First-principles data

ZnB2O4 (zinc metaborate) (space group No. 66) | HSE06 | cell volume per atom: 8.3 Å³/atom
MoSrF6 (space group No. 149), -0.8% biaxial strain in the (11-20) plane | mBJ | net spin moment: 0.25 Bohr magnetons per atom
MoWO6 (space group No. 160), at 4 GPa | r²SCAN | cell volume per atom: 13.7 Å³/atom
Ni5Fe (space group No. 65), on the lattice of PdNi5 | MACE-MPA-0 (machine-learned potential) (remark: without LO-TO splitting) | highest optical phonon frequency at Γ: 228 1/cm